Computed values

Formula, Symmetry, System, Theory, Remark, Conduction-band effective mass [m0]
orthorhombic lead(II) chloride, -, +4.5% biaxial strain in the (001) plane, GLLB-SC, doubtful, 1.02
Mg6ZnO7, "R-3m, no. 166", "+1.6% uniaxial strain along [0001], other dimensions held", PBE, -, 0.41
Rb2LiBiCl6, "P4/mmm, no. 123", -, LDA, -, 0.20
aluminum nitride, "P63/mmc, no. 194", +0.75% uniaxial strain along [11-20], PBEsol, doubtful, 0.43
cubic cesium germanium trichloride, "Pm-3m, no. 221", -, optB88-vdW, -, 0.19
Sn3SeO6, "P-1, no. 2", +0.8% biaxial strain in the (001) plane, rev-vdW-DF2, -, 0.65
InSc2BN4, "Cm, no. 8", -, RPBE, -, 0.20
GeSSe, "P3m1, no. 156", -, r²SCAN+rVV10, -, 0.35
Al6PAs2Sb3, "P3m1, no. 156", "+2.25% biaxial strain in the (0001) plane, other dimensions held", LDA, -, 0.21
BaCaSn2O6, "P4/mmm, no. 123", -, LAK, -, 0.24
In3SbSeTe5, "Cm, no. 8", -, PBE, -, 0.31
SnGeSi2O8, Pmmm, +0.75% shear strain between [100] and [001], PBE, -, 0.28
GaBAl4N6, "Cm, no. 8", -, LAK, -, 0.35
HfZr3S8, "P-43m, no. 215", -, r2SCAN, -, 0.51
calcite-type sodium nitrate, -, +2.25% shear strain between [0001] and [11-20], PBEsol, doubtful, 2.36
BaMoS4, "I41/a, no. 88", -, r2SCAN, -, 1.21
Ag2PbSnSe4, "I-4, no. 82", +1.12% shear strain between [110] and [001], PBE, doubtful, 0.41
Au2PbS3, "Cc, no. 9", -0.5% uniaxial strain along [010], PBE, -, 0.35
PbZnSeTe, "R3m, no. 160", -, r2SCAN, -, 0.44
Na3As-type sodium antimonide, -, -, PBEsol, -, 0.07
Al2InGaO6, "R3, no. 146", at 4 GPa, BLYP+D3, -, 0.29
tungsten trisulphide, "P-421m, no. 113", -, LAK, -, 1.35
Cs2LiLuCl6, "R-3m, no. 166", -, mBJ, -, 1.61
InYAl2N4, "P-42m, no. 111", -, PBE, -, 0.21
ScZnInO4, "R3m, no. 160", "+2.25% biaxial strain in the (11-20) plane, other dimensions held", PBEsol, -, 0.24
Hf2ZrTiO8, "Pmm2, no. 25", -, PBE, -, 1.32
tetragonal zirconium dioxide, -, -, mBJ, -, 1.02
lanthanum lutetium oxide, "P21/m, no. 11", -, PBEsol, -, 1.32
Mg3Zn5Te8, Pmm2, Pmm2 order with 54% unlike pairs, PBE, -, 0.12
Li2TaNbO6, C2, "+2% uniaxial strain along [010], other dimensions held", PBE, -, 2.27
Ge2N2O, "Cmc21, no. 36", "+3% biaxial strain in the (001) plane, other dimensions held", LDA, -, 0.29
thenardite-type silver sulphate, -, "-3% biaxial strain in the (100) plane, other dimensions held", r2SCAN, -, 0.47